DFT results

Formula & Symmetry & System & Functional & Remark & Result \\
\hline
gaseous ZnFI & - & name: fluoroiodozinc & r2SCAN-D4//ωB97X-D3(BJ) & this method's mean absolute error is over its lab check's limit & vertical ionization energy 10.18 eV \\
single H adatom on bare rutile TiO2(110) & - & - & r2SCAN+rVV10 & may depend on the cell and k-mesh; depends on the slab's thickness & nearest-neighbour distance to O at the preferred adsorption site 0.96 angstrom; z_ad − z_top(clean) at the lowest-energy site 0.98 angstrom; net atomic charge from Bader analysis at the most stable site 0.61 e; abs(μ_spin) on the adatom (Hirshfeld, lowest site) 0.00 μB \\
the Σ11 (332)[1-10] symmetric tilt grain boundary in fcc Au & - & - & r²SCAN & not checked against measurements & Griffith work of fracture to the crystal's plain, relaxed surfaces 1.52 J m-2; bulk cleavage energy on the grain boundary planes 1.85 J m-2 \\
alpha-Al2O3 & R-3c & interstitial Au & DD-RSH-CAM & a lower state may be missing; the carriers may be the host's own; the guest may have taken a host atom's site; this method missed its lab check on levels & ZPL of the conduction-band-to-defect transition (initial charge state +2) 5.92 eV; relaxation energy for electron capture in charge state +2 1.75 eV; mean energy of the phonons coupled to electron capture by a center of charge +2 75 meV; classical barrier height E_b for radiationless electron capture at defect charge +2 2.47 eV; emission peak energy for radiative electron capture in charge state +2 4.17 eV; emission linewidth at room temperature for electron capture by the +2 charge state 0.90 eV \\
bare Cu2O(111) surface & - & ordered monolayer of the carboxylic acid C13H23F3O2 (R-COOH → RCOO* + H*, R = 12,12,12-trifluorododecyl, H* on a surface anion), Γ = 3.23 molecules nm⁻², 1/cell & optB88-vdW on rev-vdW-DF2 geometries & not checked against measurements; a non-stoichiometric surface may be more stable; protons moved, so the layer isn't quite the equation's product; includes a rearrangement of the surface & per-molecule reaction energy ΔE_r (from the uncoated surface and gaseous reactant, ΔE_r < 0 favorable) -2.96 eV \\
a free-standing (100) film of 6 cation layers cut from antipolar orthorhombic (Pbca) ZrO2 & - & indexed on a 10.1 × 5.3 × 5.1 Å cell, at +3% biaxial strain, bare & PBEsol on r2SCAN+rVV10 geometries & not checked against measurements; it may have no barrier to the lower form; only metastable & surface energy σ (mean of both faces, relative to the equally strained crystal) 1.5 J m-2; ΔE vs. unstrained bulk m-phase (P21/c) 576.3 meV per cation; abs. face-to-face vacuum-level offset 0.00 eV \\
a random bcc W0.75Mo0.25 alloy & - & - & r²SCAN & - & average Bader charge of W -0.04 e; average Bader charge of Mo 0.13 e \\
clean Si(111)-2×2 with adatoms & - & band of the Si-Si stretch of SiH3 bonded to Si (mixed with the motion of the slab's own bonds; 2 modes per cell) at the reacting site after the step Si2H6(g) → SiH3* + SiH3* (at an adatom and the nearest rest atom (bare Si and bare Si)), 1.5 nm² surface cell & r2SCAN+rVV10 & the product may have lower forms; less sure, as it couples to atoms that were held & harmonic wavenumber of the lowest mode in the band 457 1/cm; harmonic wavenumber of the highest mode in the band 478 1/cm \\